According to DD-PBE0 on HSE06 geometries, Ga on Mg's site next to Sc on Mg's site in MgO [Fm-3m] (charge +1, spin 1/2, about C2v symmetry, nucleus: Mg with 6 O at 2.08 to 2.11 Å, 4.13 Å from the atom with the most spin, mean of 2 alike) (remark: this charge is never the stable one) has a C_Q(²⁵Mg) of 0.59 MHz and a N↑ − N↓ in the atom's Voronoi cell of 0.006 electrons.